Ta$_2$Mo [I4/mmm], (110) facet, 11.3 Å slab by r2SCAN → density of electronic states g(E) within roughly 0.2 eV on either side of the Fermi level 0.817 states/eV per atom
NiBiSe [P213], (001) surface, 6.1 Å film by PBEsol → γ$_{surf}$ 0.57 J/m^2
ScCoH$_3$ [Cmcm], (100) facet, 3.4 Å slab by r2SCAN → valence band maximum below the vacuum level 3.08 eV
CrPt$_7$ [Fm$\bar{3}$m], Mn at the Cr position, sublattice concentration 1/4 by HSE06 → density of electronic states g(E) within roughly 0.4 eV on either side of the Fermi level 0.644 states/eV per atom, spin polarization near E$_F$ -18.78 %, total magnetic moment per cell 26.47 μB, largest on-site spin moment 4.454 μB
Si$_5$C$_3$ [P3m1], neutral C-site vacancy (site 2 of 3), cell size N$_{atoms}$ = 32 by LDA → density of electronic states g(E) within roughly 0.4 eV on either side of the Fermi level 0.104 states/eV per atom
TiNbVIr [F-43m], (110) surface, 10.9 Å film by PBEsol → density of electronic states g(E) within roughly 0.2 eV on either side of the Fermi level 0.949 states/eV per atom
VAlF5 [Immm], (001) surface, 11.3 Å film by HSEsol → calculated bandgap 3.29 eV
Y$_3$ZrAs$_4$ [Cmmm], P at the As position (next to 4 Y and 2 Zr), sublattice concentration 1/16 by r2SCAN → density of electronic states g(E) within roughly 0.4 eV on either side of the Fermi level 0.247 states/eV per atom
Ca4Pt3Ag [R-3m], (10-10) surface, 7.1 Å film by HSE06 → density of electronic states g(E) within roughly 0.2 eV on either side of the Fermi level 0.268 states/eV per atom
MnFe$_6$PtNi$_8$ [I4mm] by SevenNet-0 (machine-learned potential) → Hill shear modulus 48.81 GPa, VRH-averaged elastic modulus E 132.5 GPa, elastic stiffness c11 177.7 GPa, elastic stiffness c12 136.7 GPa, elastic stiffness c13 134.3 GPa, elastic stiffness c33 238.0 GPa
Hf$_2$TaIr [P4/mmm] by SevenNet-l3i5 (machine-learned potential) (remark: doubtful: it relaxed to a cell whose proportions differ from the given one's by over 8%) → elastic stiffness c44 43.88 GPa, ν$_{VRH}$ 0.432, polycrystalline longitudinal elastic wave velocity v$_l$ 3.609 km s⁻¹, transverse wave speed c$_T$ in a polycrystalline solid 1.247 km s⁻¹, elastic Debye temperature θ$_D$ 158.2 K
Sc6AsS5 [C2/m] by r2SCAN → density of electronic states g(E) within roughly 0.4 eV on either side of the Fermi level 0.492 states/eV per atom, Hill shear modulus 61.04 GPa, VRH-averaged elastic modulus E 152.8 GPa, ν$_{VRH}$ 0.251, polycrystalline longitudinal elastic wave velocity v$_l$ 6.911 km s⁻¹, transverse wave speed c$_T$ in a polycrystalline solid 3.983 km s⁻¹
Sr$_2$SbBr [I4$_1$/amd], (110) facet, 9.2 Å slab by r2SCAN → valence band maximum below the vacuum level 3.69 eV
Ni$_6$Sn$_4$InBi [Amm2] by SevenNet-l3i5 (machine-learned potential) → transverse wave speed c$_T$ in a polycrystalline solid 1.762 km s⁻¹, elastic Debye temperature θ$_D$ 226.5 K
ordered Ga$_{0.5}$Al$_{0.5}$P$_{0.75}$As$_{0.25}$ [Cmm2], neutral Al-on-As antisite defect, cell size N$_{atoms}$ = 32 by r2SCAN → average nearest-neighbor outward relaxation at the defect site 0.084 Å, largest atomic shift in the host crystal 0.123 Å
Be2PN3 [Cmc21], Se substituting for N (next to 3 Be and 1 P), 1 in 18 by HSE06 (remark: doubtful: two programs disagree under PBEsol) → energy of substitution 6.85 eV